With DFT-HSE06, we obtain for H interstitial in amorphous InGaZnO4 (cooling rate 270 K/ps) (168-atom supercell, sample 4, EF at the CBM, referenced to ½H2) (remark: a learned potential made the glass; not checked against measurements) a min. E_f over sites (charge state +1) of -1.21 eV and a lowest formation energy over sites at charge -1, considering only hydride configurations at -1 of 0.28 eV.